a collision-limit estimate on PBE0-D3(BJ) predicts that the gas-phase reaction MoCl(OH)4 → MoCl(OH)3 + OH (remark: not checked against measurements) has a log10 of an upper bound on the high-pressure rate constant in s⁻¹ at 200 °C of -15.0, a log10 of an upper bound on the high-pressure rate constant in s⁻¹ at 300 °C of -9.2 and a log10 of an upper bound on the high-pressure rate constant in s⁻¹ at 400 °C of -5.2.